Formula & Symmetry & System & Method & Result \\
\hline
XeC$_2$O$_4$F$_2$ & C2/m & 1 GPa & rVV10 & a 6.159 Å; b 9.782 Å; cell length c 4.688 Å; density ρ 3.030 g/cm3; average nearest-neighbour interatomic distance 1.467 Å; minimum first-shell distance around F 2.056 Å \\
C$_{10}$H$_5$ClO$_3$ & P$\bar{1}$ & 2 GPa & rVV10 & average electron effective mass 4.06 m_0 \\
Ti4IrNi3 & R-3m & - & GGA-PBEsol & mean density of states in a window of roughly ±0.2 eV centred on E$_F$ 1.224 states/eV per atom; Hill shear modulus 36.16 GPa; Hill-averaged Young's modulus 102.0 GPa; elastic stiffness c11 263.1 GPa; elastic stiffness c12 168.6 GPa; elastic stiffness c13 146.1 GPa \\
HgSnBi2 & Fm-3m & at 1.5 GPa & r²SCAN & a 7.654 Å; density ρ 10.92 g/cm3; average nearest-neighbour interatomic distance 3.314 Å; minimum first-shell distance around Sn 3.314 Å; longest Sn bond length in the first coordination shell 3.314 Å; volume change -2.710 % \\